Calculated properties

At the r²SCAN level, cleavage through a sheet of Ge on Al sites in the (111) plane of Al (space group Fm-3m) (3.63 Ge per nm² or 1 per 4 primitive cells of the plane, neutral cell, cut between atomic planes 2.30 Å apart) (remark: not checked against measurements) shows a rigid ΔW_sep per Ge atom (doped minus pure crystal) of -0.42 eV, a maximum traction under rigid separation of 11.7 GPa and a change in peak cohesive stress (σ_max − σ_max,pure)/σ_max,pure of -14.4 %.